DFT results

enargite-type Cu3SbS4, Mg_{Cu} (site 1 of 2), 1 in 12 / DFT-r2SCAN / substitution energy: -1.79 eV
Ti4AuZnC2 (P-6m2), B_{C}, 1 in 8 / MACE-MPA-0 (machine-learned potential) / substitution energy: 1.35 eV
c-In2O3, Ag_{In} (site 1 of 2), 1 in 16 / DFT-PBEsol / substitution energy: 4.79 eV
Hf2C (Fd-3m), (110) surface, 8.1 Å film / DFT-r2SCAN / mean distance to the nearest neighbour: 2.195 Å / distance between the film's outermost nuclei: 6.388 Å / shortest distance between two atoms: 2.147 Å
Ta2NbVN4 (P-6m2), (11-20)-oriented surface, 7.2 Å film / MS-B86bl (remark: doubtful) / calculated band gap: 0.00 eV
ordered Mg3In0.75Ga0.25 (P4/mmm), Zn_{Mg} (site 4 of 5), 1 in 48 / DFT-HSE06 / substitution energy: 0.17 eV
Zr2PdAl2 (P4/mbm) / DFT-r2SCAN / lattice constant a: 6.492 Å / lattice constant c: 4.378 Å / density: 6.171 g/cm³ / mean distance to the nearest neighbour: 2.626 Å / shortest distance between two atoms: 2.505 Å
Hf6GaBi2 (P-62m), neutral O interstitial, 27-atom cell / DFT-HSE06 / density of states within about 0.4 eV of the Fermi level: 0.298 states/eV per atom
CsRbLa2O4 (P-6m2), neutral V_{Cs}, 32-atom cell, from the pure elements / r2SCAN+D4 / formation energy: 3.26 eV
ZrNiAuAl (P-3m1), (11-20)-oriented surface, 10.6 Å film / DFT-PBEsol / density of states within about 0.2 eV of the Fermi level: 0.645 states/eV per atom
CdZn2S3 (Imm2), (100)-oriented surface, 5.8 Å film / DFT-PBEsol / electron affinity: 3.80 eV
NbWMo2Co12 (Imm2), neutral Mo_{Co} (site 1 of 6), 32-atom cell / DFT-PBEsol / density of states within about 0.4 eV of the Fermi level: 0.965 states/eV per atom / spin polarisation near the Fermi level: -0.72 % / net spin moment of the cell: 1.911 μB / largest spin moment on one atom: 0.170 μB